Simulation summary

Q: What does binary-encounter-Bethe (BEB) theory on G0W0 levels//ωB97X-D3(BJ) give for gaseous PBr2 (name: phosphorus dibromide) (remark: not checked against measurements)?
A: The ⟨σ_ion v⟩ for Maxwellian electrons at kT_e = 2 eV is 4.8e-16 m³/s, the ⟨σ_ion v⟩ for Maxwellian electrons at kT_e = 3 eV is 3.7e-15 m³/s, the ⟨σ_ion v⟩ for Maxwellian electrons at kT_e = 5 eV is 2.2e-14 m³/s and the ⟨σ_ion v⟩ for Maxwellian electrons at kT_e = 10 eV is 1e-13 m³/s.

Task: estimate the binary-encounter-Bethe (BEB) theory on Hartree-Fock orbitals with an ωB97M-V threshold result for gaseous ZnMe(OEt) (name: ethoxo(methyl)zinc) (remark: not checked against measurements).
Answer: ⟨σ_ion v⟩ for Maxwellian electrons at kT_e = 2 eV 2.6e-16 m³/s, ⟨σ_ion v⟩ for Maxwellian electrons at kT_e = 3 eV 2.1e-15 m³/s and ⟨σ_ion v⟩ for Maxwellian electrons at kT_e = 5 eV 1.5e-14 m³/s

Q: What does binary-encounter-Bethe (BEB) theory on G0W0 levels//ωB97X-D3(BJ) give for gaseous Mg(OH)2 (name: dihydroxomagnesium) (remark: not checked against measurements)?
A: The ⟨σ_ion v⟩ for Maxwellian electrons at kT_e = 2 eV is 1.7e-16 m³/s, the ⟨σ_ion v⟩ for Maxwellian electrons at kT_e = 3 eV is 1.4e-15 m³/s, the ⟨σ_ion v⟩ for Maxwellian electrons at kT_e = 5 eV is 9.4e-15 m³/s and the ⟨σ_ion v⟩ for Maxwellian electrons at kT_e = 10 eV is 4.8e-14 m³/s.

Q: What does binary-encounter-Bethe (BEB) theory on G0W0 levels//ωB97X-D3(BJ) give for gaseous Cu(CO)2 (name: dicarbonylcopper) (remark: not checked against measurements)?
A: The ⟨σ_ion v⟩ for Maxwellian electrons at kT_e = 2 eV is 9.3e-16 m³/s, the ⟨σ_ion v⟩ for Maxwellian electrons at kT_e = 3 eV is 3.9e-15 m³/s, the ⟨σ_ion v⟩ for Maxwellian electrons at kT_e = 5 eV is 1.6e-14 m³/s and the ⟨σ_ion v⟩ for Maxwellian electrons at kT_e = 10 eV is 6.9e-14 m³/s.

Q: What does binary-encounter-Bethe (BEB) theory on G0W0 levels//ωB97X-D3(BJ) give for gaseous VMe3 (name: trimethylvanadium) (remark: not checked against measurements)?
A: The ⟨σ_ion v⟩ for Maxwellian electrons at kT_e = 2 eV is 5.3e-16 m³/s, the ⟨σ_ion v⟩ for Maxwellian electrons at kT_e = 3 eV is 3.9e-15 m³/s, the ⟨σ_ion v⟩ for Maxwellian electrons at kT_e = 5 eV is 2.3e-14 m³/s and the ⟨σ_ion v⟩ for Maxwellian electrons at kT_e = 10 eV is 1.1e-13 m³/s.

Task: estimate the binary-encounter-Bethe (BEB) theory on G0W0 levels//ωB97X-D3(BJ) result for gaseous W(NtBu) (name: (tert-butylimido)tungsten) (remark: not checked against measurements).
Answer: ⟨σ_ion v⟩ for Maxwellian electrons at kT_e = 2 eV 2.2e-15 m³/s, ⟨σ_ion v⟩ for Maxwellian electrons at kT_e = 3 eV 1.1e-14 m³/s, ⟨σ_ion v⟩ for Maxwellian electrons at kT_e = 5 eV 4.6e-14 m³/s and ⟨σ_ion v⟩ for Maxwellian electrons at kT_e = 10 eV 1.8e-13 m³/s

Task: estimate the binary-encounter-Bethe (BEB) theory on G0W0 levels//ωB97X-D3(BJ) result for gaseous SnMe3(Me-amd) (name: (N,N'-dimethylacetamidinato)trimethyltin) (remark: not checked against measurements).
Answer: ⟨σ_ion v⟩ for Maxwellian electrons at kT_e = 2 eV 1.1e-15 m³/s, ⟨σ_ion v⟩ for Maxwellian electrons at kT_e = 3 eV 7.5e-15 m³/s, ⟨σ_ion v⟩ for Maxwellian electrons at kT_e = 5 eV 4.5e-14 m³/s and ⟨σ_ion v⟩ for Maxwellian electrons at kT_e = 10 eV 2.2e-13 m³/s

Q: What does binary-encounter-Bethe (BEB) theory on G0W0 levels//ωB97X-D3(BJ) give for gaseous SnMeBr3 (name: tribromo(methyl)tin) (remark: not checked against measurements)?
A: The ⟨σ_ion v⟩ for Maxwellian electrons at kT_e = 2 eV is 5.7e-16 m³/s, the ⟨σ_ion v⟩ for Maxwellian electrons at kT_e = 3 eV is 4.9e-15 m³/s, the ⟨σ_ion v⟩ for Maxwellian electrons at kT_e = 5 eV is 3.2e-14 m³/s and the ⟨σ_ion v⟩ for Maxwellian electrons at kT_e = 10 eV is 1.6e-13 m³/s.

Task: estimate the binary-encounter-Bethe (BEB) theory on G0W0 levels//ωB97X-D3(BJ) result for gaseous MoF2(NH2) (name: amidodifluoromolybdenum) (remark: not checked against measurements).
Answer: ⟨σ_ion v⟩ for Maxwellian electrons at kT_e = 2 eV 2.8e-16 m³/s, ⟨σ_ion v⟩ for Maxwellian electrons at kT_e = 3 eV 2.1e-15 m³/s, ⟨σ_ion v⟩ for Maxwellian electrons at kT_e = 5 eV 1.3e-14 m³/s and ⟨σ_ion v⟩ for Maxwellian electrons at kT_e = 10 eV 6.6e-14 m³/s

Task: estimate the binary-encounter-Bethe (BEB) theory on Hartree-Fock orbitals with an ωB97M-V threshold result for gaseous Pt(NH2)(acac) (name: (acetylacetonato)(amido)platinum) (remark: not checked against measurements).
Answer: ⟨σ_ion v⟩ for Maxwellian electrons at kT_e = 2 eV 7.3e-16 m³/s, ⟨σ_ion v⟩ for Maxwellian electrons at kT_e = 3 eV 4.9e-15 m³/s, ⟨σ_ion v⟩ for Maxwellian electrons at kT_e = 5 eV 2.9e-14 m³/s and ⟨σ_ion v⟩ for Maxwellian electrons at kT_e = 10 eV 1.5e-13 m³/s

Q: What does binary-encounter-Bethe (BEB) theory on G0W0 levels//ωB97X-D3(BJ) give for gaseous Fe(CO)4(NH3) (name: amminetetracarbonyliron) (remark: not checked against measurements)?
A: The ⟨σ_ion v⟩ for Maxwellian electrons at kT_e = 2 eV is 7.5e-16 m³/s, the ⟨σ_ion v⟩ for Maxwellian electrons at kT_e = 3 eV is 4.3e-15 m³/s, the ⟨σ_ion v⟩ for Maxwellian electrons at kT_e = 5 eV is 2.3e-14 m³/s and the ⟨σ_ion v⟩ for Maxwellian electrons at kT_e = 10 eV is 1.2e-13 m³/s.

Task: estimate the binary-encounter-Bethe (BEB) theory on G0W0 levels//ωB97X-D3(BJ) result for gaseous SiMe3(OEt) (name: ethoxytrimethylsilane) (remark: not checked against measurements).
Answer: ⟨σ_ion v⟩ for Maxwellian electrons at kT_e = 2 eV 3.3e-16 m³/s, ⟨σ_ion v⟩ for Maxwellian electrons at kT_e = 3 eV 3.2e-15 m³/s, ⟨σ_ion v⟩ for Maxwellian electrons at kT_e = 5 eV 2.4e-14 m³/s and ⟨σ_ion v⟩ for Maxwellian electrons at kT_e = 10 eV 1.3e-13 m³/s

Task: estimate the binary-encounter-Bethe (BEB) theory on G0W0 levels//ωB97X-D3(BJ) result for gaseous SiBr2I (name: dibromoiodosilyl radical) (remark: not checked against measurements).
Answer: ⟨σ_ion v⟩ for Maxwellian electrons at kT_e = 2 eV 7.3e-16 m³/s, ⟨σ_ion v⟩ for Maxwellian electrons at kT_e = 3 eV 5.5e-15 m³/s, ⟨σ_ion v⟩ for Maxwellian electrons at kT_e = 5 eV 3.3e-14 m³/s and ⟨σ_ion v⟩ for Maxwellian electrons at kT_e = 10 eV 1.5e-13 m³/s

Q: What does binary-encounter-Bethe (BEB) theory on G0W0 levels//ωB97X-D3(BJ) give for gaseous GeH2 (name: germylene) (remark: not checked against measurements)?
A: The ⟨σ_ion v⟩ for Maxwellian electrons at kT_e = 2 eV is 3.1e-16 m³/s, the ⟨σ_ion v⟩ for Maxwellian electrons at kT_e = 3 eV is 2.2e-15 m³/s, the ⟨σ_ion v⟩ for Maxwellian electrons at kT_e = 5 eV is 1.2e-14 m³/s and the ⟨σ_ion v⟩ for Maxwellian electrons at kT_e = 10 eV is 4.8e-14 m³/s.

Task: estimate the binary-encounter-Bethe (BEB) theory on Hartree-Fock orbitals with an ωB97M-V threshold result for gaseous PtI2 (name: platinum diiodide) (remark: not checked against measurements; its ionization threshold is unsure).
Answer: ⟨σ_ion v⟩ for Maxwellian electrons at kT_e = 2 eV 6.1e-16 m³/s, ⟨σ_ion v⟩ for Maxwellian electrons at kT_e = 3 eV 4.7e-15 m³/s and ⟨σ_ion v⟩ for Maxwellian electrons at kT_e = 5 eV 2.8e-14 m³/s

Q: What does binary-encounter-Bethe (BEB) theory on G0W0 levels//ωB97X-D3(BJ) give for gaseous AlOF (name: fluorooxoaluminium) (remark: not checked against measurements)?
A: The ⟨σ_ion v⟩ for Maxwellian electrons at kT_e = 2 eV is 1.4e-16 m³/s, the ⟨σ_ion v⟩ for Maxwellian electrons at kT_e = 3 eV is 1.2e-15 m³/s, the ⟨σ_ion v⟩ for Maxwellian electrons at kT_e = 5 eV is 7.6e-15 m³/s and the ⟨σ_ion v⟩ for Maxwellian electrons at kT_e = 10 eV is 3.9e-14 m³/s.

Q: What does binary-encounter-Bethe (BEB) theory on G0W0 levels//ωB97X-D3(BJ) give for gaseous Ga(C5Me5)Me2 (name: dimethyl(pentamethylcyclopentadienyl)gallium) (remark: not checked against measurements)?
A: The ⟨σ_ion v⟩ for Maxwellian electrons at kT_e = 2 eV is 1.7e-15 m³/s, the ⟨σ_ion v⟩ for Maxwellian electrons at kT_e = 3 eV is 1e-14 m³/s, the ⟨σ_ion v⟩ for Maxwellian electrons at kT_e = 5 eV is 5.7e-14 m³/s and the ⟨σ_ion v⟩ for Maxwellian electrons at kT_e = 10 eV is 2.7e-13 m³/s.

Task: estimate the binary-encounter-Bethe (BEB) theory on Hartree-Fock orbitals with an ωB97M-V threshold result for gaseous CoH(cod) (name: (1,5-cyclooctadiene)hydridocobalt) (remark: not checked against measurements; a ground state's spin is unsure).
Answer: ⟨σ_ion v⟩ for Maxwellian electrons at kT_e = 2 eV 1e-15 m³/s, ⟨σ_ion v⟩ for Maxwellian electrons at kT_e = 3 eV 5.8e-15 m³/s, ⟨σ_ion v⟩ for Maxwellian electrons at kT_e = 5 eV 3.1e-14 m³/s and ⟨σ_ion v⟩ for Maxwellian electrons at kT_e = 10 eV 1.5e-13 m³/s

Q: What does binary-encounter-Bethe (BEB) theory on G0W0 levels//ωB97X-D3(BJ) give for gaseous NiOCl (name: chlorooxonickel) (remark: not checked against measurements)?
A: The ⟨σ_ion v⟩ for Maxwellian electrons at kT_e = 2 eV is 1.2e-16 m³/s, the ⟨σ_ion v⟩ for Maxwellian electrons at kT_e = 3 eV is 1.2e-15 m³/s, the ⟨σ_ion v⟩ for Maxwellian electrons at kT_e = 5 eV is 8.8e-15 m³/s and the ⟨σ_ion v⟩ for Maxwellian electrons at kT_e = 10 eV is 4.9e-14 m³/s.

Q: What does binary-encounter-Bethe (BEB) theory on G0W0 levels//ωB97X-D3(BJ) give for gaseous Ga(tBu) (name: (tert-butyl)gallium) (remark: not checked against measurements)?
A: The ⟨σ_ion v⟩ for Maxwellian electrons at kT_e = 2 eV is 9.4e-16 m³/s, the ⟨σ_ion v⟩ for Maxwellian electrons at kT_e = 3 eV is 5.3e-15 m³/s, the ⟨σ_ion v⟩ for Maxwellian electrons at kT_e = 5 eV is 2.7e-14 m³/s and the ⟨σ_ion v⟩ for Maxwellian electrons at kT_e = 10 eV is 1.2e-13 m³/s.

Q: What does binary-encounter-Bethe (BEB) theory on G0W0 levels//ωB97X-D3(BJ) give for gaseous BaH2 (name: barium dihydride) (remark: not checked against measurements; too low, as an outer core shell is left out)?
A: The ⟨σ_ion v⟩ for Maxwellian electrons at kT_e = 2 eV is 2.5e-15 m³/s, the ⟨σ_ion v⟩ for Maxwellian electrons at kT_e = 3 eV is 1.1e-14 m³/s, the ⟨σ_ion v⟩ for Maxwellian electrons at kT_e = 5 eV is 3.9e-14 m³/s and the ⟨σ_ion v⟩ for Maxwellian electrons at kT_e = 10 eV is 1.1e-13 m³/s.

Task: estimate the binary-encounter-Bethe (BEB) theory on G0W0 levels//ωB97X-D3(BJ) result for gaseous WCl4(NH2) (name: amidotetrachlorotungsten) (remark: not checked against measurements).
Answer: ⟨σ_ion v⟩ for Maxwellian electrons at kT_e = 2 eV 5e-16 m³/s, ⟨σ_ion v⟩ for Maxwellian electrons at kT_e = 3 eV 4.4e-15 m³/s, ⟨σ_ion v⟩ for Maxwellian electrons at kT_e = 5 eV 3e-14 m³/s and ⟨σ_ion v⟩ for Maxwellian electrons at kT_e = 10 eV 1.6e-13 m³/s

Q: What does binary-encounter-Bethe (BEB) theory on G0W0 levels//ωB97X-D3(BJ) give for gaseous AlMe2(OEt) (name: ethoxodimethylaluminium) (remark: not checked against measurements)?
A: The ⟨σ_ion v⟩ for Maxwellian electrons at kT_e = 2 eV is 3.3e-16 m³/s, the ⟨σ_ion v⟩ for Maxwellian electrons at kT_e = 3 eV is 3e-15 m³/s, the ⟨σ_ion v⟩ for Maxwellian electrons at kT_e = 5 eV is 2.1e-14 m³/s and the ⟨σ_ion v⟩ for Maxwellian electrons at kT_e = 10 eV is 1.2e-13 m³/s.

Task: estimate the binary-encounter-Bethe (BEB) theory on G0W0 levels//ωB97X-D3(BJ) result for gaseous GaBr3(SMe2) (name: tribromo(dimethyl sulfide)gallium) (remark: not checked against measurements).
Answer: ⟨σ_ion v⟩ for Maxwellian electrons at kT_e = 2 eV 8.3e-16 m³/s, ⟨σ_ion v⟩ for Maxwellian electrons at kT_e = 3 eV 6.7e-15 m³/s, ⟨σ_ion v⟩ for Maxwellian electrons at kT_e = 5 eV 4.1e-14 m³/s and ⟨σ_ion v⟩ for Maxwellian electrons at kT_e = 10 eV 2e-13 m³/s

Task: estimate the binary-encounter-Bethe (BEB) theory on G0W0 levels//ωB97X-D3(BJ) result for gaseous SnCl(NMe2) (name: chloro(dimethylamido)tin) (remark: not checked against measurements).
Answer: ⟨σ_ion v⟩ for Maxwellian electrons at kT_e = 2 eV 6.4e-16 m³/s, ⟨σ_ion v⟩ for Maxwellian electrons at kT_e = 3 eV 4.6e-15 m³/s, ⟨σ_ion v⟩ for Maxwellian electrons at kT_e = 5 eV 2.7e-14 m³/s and ⟨σ_ion v⟩ for Maxwellian electrons at kT_e = 10 eV 1.3e-13 m³/s

Q: What does binary-encounter-Bethe (BEB) theory on G0W0 levels//ωB97X-D3(BJ) give for gaseous TiO(OH)2 (name: dihydroxooxotitanium) (remark: not checked against measurements)?
A: The ⟨σ_ion v⟩ for Maxwellian electrons at kT_e = 2 eV is 1.3e-16 m³/s, the ⟨σ_ion v⟩ for Maxwellian electrons at kT_e = 3 eV is 1.3e-15 m³/s, the ⟨σ_ion v⟩ for Maxwellian electrons at kT_e = 5 eV is 1e-14 m³/s and the ⟨σ_ion v⟩ for Maxwellian electrons at kT_e = 10 eV is 5.7e-14 m³/s.

Task: estimate the binary-encounter-Bethe (BEB) theory on G0W0 levels//ωB97X-D3(BJ) result for gaseous TaO2 (name: tantalum dioxide) (remark: not checked against measurements).
Answer: ⟨σ_ion v⟩ for Maxwellian electrons at kT_e = 2 eV 3e-16 m³/s, ⟨σ_ion v⟩ for Maxwellian electrons at kT_e = 3 eV 2.2e-15 m³/s, ⟨σ_ion v⟩ for Maxwellian electrons at kT_e = 5 eV 1.3e-14 m³/s and ⟨σ_ion v⟩ for Maxwellian electrons at kT_e = 10 eV 6.2e-14 m³/s

Q: What does binary-encounter-Bethe (BEB) theory on G0W0 levels//ωB97X-D3(BJ) give for gaseous SiCl2(NEtMe) (name: dichloro(ethylmethylamido)silicon) (remark: not checked against measurements)?
A: The ⟨σ_ion v⟩ for Maxwellian electrons at kT_e = 2 eV is 5.8e-16 m³/s, the ⟨σ_ion v⟩ for Maxwellian electrons at kT_e = 3 eV is 4.4e-15 m³/s, the ⟨σ_ion v⟩ for Maxwellian electrons at kT_e = 5 eV is 2.9e-14 m³/s and the ⟨σ_ion v⟩ for Maxwellian electrons at kT_e = 10 eV is 1.5e-13 m³/s.

Task: estimate the binary-encounter-Bethe (BEB) theory on G0W0 levels//ωB97X-D3(BJ) result for gaseous MoO2I2 (name: diiododioxomolybdenum) (remark: not checked against measurements).
Answer: ⟨σ_ion v⟩ for Maxwellian electrons at kT_e = 2 eV 5.5e-16 m³/s, ⟨σ_ion v⟩ for Maxwellian electrons at kT_e = 3 eV 4.5e-15 m³/s, ⟨σ_ion v⟩ for Maxwellian electrons at kT_e = 5 eV 2.8e-14 m³/s and ⟨σ_ion v⟩ for Maxwellian electrons at kT_e = 10 eV 1.4e-13 m³/s

Q: What does binary-encounter-Bethe (BEB) theory on G0W0 levels//ωB97X-D3(BJ) give for gaseous C2H5F (name: fluoroethane) (remark: not checked against measurements)?
A: The ⟨σ_ion v⟩ for Maxwellian electrons at kT_e = 2 eV is 4.2e-17 m³/s, the ⟨σ_ion v⟩ for Maxwellian electrons at kT_e = 3 eV is 5.6e-16 m³/s, the ⟨σ_ion v⟩ for Maxwellian electrons at kT_e = 5 eV is 5.2e-15 m³/s and the ⟨σ_ion v⟩ for Maxwellian electrons at kT_e = 10 eV is 3.5e-14 m³/s.

Q: What does binary-encounter-Bethe (BEB) theory on G0W0 levels//ωB97X-D3(BJ) give for gaseous GaHCl2 (name: dichlorohydridogallium) (remark: not checked against measurements)?
A: The ⟨σ_ion v⟩ for Maxwellian electrons at kT_e = 2 eV is 1.7e-16 m³/s, the ⟨σ_ion v⟩ for Maxwellian electrons at kT_e = 3 eV is 1.7e-15 m³/s, the ⟨σ_ion v⟩ for Maxwellian electrons at kT_e = 5 eV is 1.3e-14 m³/s and the ⟨σ_ion v⟩ for Maxwellian electrons at kT_e = 10 eV is 6.9e-14 m³/s.

Q: What does binary-encounter-Bethe (BEB) theory on G0W0 levels//ωB97X-D3(BJ) give for gaseous SnH2Br2 (name: dibromodihydridotin) (remark: not checked against measurements)?
A: The ⟨σ_ion v⟩ for Maxwellian electrons at kT_e = 2 eV is 4e-16 m³/s, the ⟨σ_ion v⟩ for Maxwellian electrons at kT_e = 3 eV is 3.5e-15 m³/s, the ⟨σ_ion v⟩ for Maxwellian electrons at kT_e = 5 eV is 2.3e-14 m³/s and the ⟨σ_ion v⟩ for Maxwellian electrons at kT_e = 10 eV is 1.1e-13 m³/s.